{"formula": "ZrSnSe2Te2", "case": "freestanding sheet, -1.5% biaxial strain in its plane", "xc": "PBE", "remark": "doubtful", "work function φ [eV]": 5.4}
{"formula": "In2Sb2SeS2Te3", "case": "freestanding sheet, on the lattice of Bi2Sb2SeS2Te3", "xc": "PBE", "work function φ [eV]": 5.3}
{"formula": "TaSnTe4", "case": "freestanding sheet", "xc": "r2SCAN", "work function φ [eV]": 5.1}
{"formula": "HfPtS2Te2", "case": "freestanding sheet, +2% uniaxial strain in its plane, at right angles to a shortest lattice vector", "xc": "optB86b-vdW", "remark": "doubtful", "work function φ [eV]": 4.6}
{"formula": "Fe2SSe", "case": "sheet, +1.5% uniaxial strain along a shortest lattice vector", "xc": "r2SCAN", "remark": "doubtful: the k-mesh, or the interpolation on it, may be too coarse", "work function φ [eV]": 4.7}
{"formula": "NiSe", "case": "sheet", "xc": "r2SCAN", "work function φ [eV]": 4.7}
{"formula": "ordered Hf0.5Ti0.5Te2", "case": "freestanding sheet", "xc": "LDA", "remark": "doubtful", "work function φ [eV]": 5.1}
{"formula": "MnSe", "case": "freestanding sheet", "xc": "PBE", "remark": "not the ground state", "work function φ [eV]": 4.5}
{"formula": "NbSnS4", "case": "sheet", "xc": "PBEsol", "work function φ [eV]": 5.7}
{"formula": "WPI", "case": "freestanding sheet, -3% biaxial strain in its plane", "xc": "PBE", "remark": "doubtful", "work function φ [eV]": 3.0}
{"formula": "Nb2CO2", "case": "freestanding sheet, -1% biaxial strain in its plane", "xc": "PBEsol", "work function φ [eV]": 5.8}
{"formula": "ReSSe", "case": "freestanding sheet", "xc": "r2SCAN", "remark": "doubtful", "work function φ [eV]": 4.2}
{"formula": "Cu3GeSe4", "case": "freestanding sheet", "xc": "PBE", "remark": "doubtful", "work function φ [eV]": 4.9}
{"formula": "TaS2", "case": "freestanding sheet, +1.6% biaxial strain in its plane", "xc": "LDA", "work function φ [eV]": 5.3}
{"formula": "NbS2", "case": "sheet", "xc": "PBE", "work function φ [eV]": 5.3}
{"formula": "MoTe2", "case": "freestanding sheet, +2% uniaxial strain in its plane, at right angles to a shortest lattice vector, other dimensions held", "xc": "LDA", "work function φ [eV]": 4.9}
{"formula": "Nb2Se3Te", "case": "sheet", "xc": "rev-vdW-DF2", "remark": "doubtful", "work function φ [eV]": 5.6}
{"formula": "TaMoSe3Te", "case": "freestanding sheet, +2% biaxial strain in its plane", "xc": "rSCAN", "remark": "doubtful", "work function φ [eV]": 5.6}
{"formula": "Ti3Se5S", "case": "freestanding sheet, +0.5% biaxial strain in its plane", "xc": "PBE", "work function φ [eV]": 5.4}
{"formula": "MoReS4", "case": "freestanding sheet", "xc": "PBE", "work function φ [eV]": 4.5}
{"formula": "SnCdSeTe", "case": "freestanding sheet, on the lattice of SnGeSeTe", "xc": "r2SCAN", "remark": "doubtful", "work function φ [eV]": 3.9}
{"formula": "VCl3", "case": "sheet, +1.2% biaxial strain in its plane", "xc": "BLYP", "work function φ [eV]": 5.9}
{"formula": "WAsBr", "case": "freestanding sheet", "xc": "rev-vdW-DF2", "work function φ [eV]": 4.5}
{"formula": "TiSe2", "case": "sheet", "xc": "r2SCAN", "work function φ [eV]": 5.4}